r2SCAN gives EuPdPt [Imma] an E_form of -0.91 eV/atom.

r2SCAN gives DyNiSb2 [P4/nmm] a N(E_F) including spin-orbit coupling of 0.55 per eV per atom.

r2SCAN gives VMnGa2 [P4/mmm] a total magnetic moment per atom of 0.62 Bohr magnetons per atom.

r2SCAN predicts that Ti2N [R-3m] has a reflectivity (450 nm) of 48 %, a reflectivity (550 nm) of 50 %, a reflectivity (633 nm) of 51 % and a reflectivity (650 nm) of 52 %.

r2SCAN gives Zr4NSe5 [C2/m] a calculated band gap of 0.00 eV.

r2SCAN gives KNiUS3 [Cmcm] an atomic volume of 23.1 Å³/atom.

r2SCAN gives cubic perovskite SrNbO3 [Pm-3m] a n(Nb 4d) per atom summed over filled states of 3.0, a Nb 4d-band center vs. E_F (occupied states) of -5.60 eV, a n(O 2p) per atom summed over filled states of 5.0 and an O 2p-band center vs. E_F (occupied states) of -6.17 eV.

r2SCAN gives CoRh2 [P4/nmm] a plasma frequency ω_p of 6.47 eV, an RMS Fermi velocity of 4.32 ×10⁵ m/s, a product of electrical resistivity ρ and carrier mean free path λ of 5.74 ×10⁻¹⁶ Ω m², a minimum unscreened plasma frequency of 4.89 eV, a max. plasma freq. of 7.13 eV and a ρλ product along the best axis of 4.70 ×10⁻¹⁶ Ω m².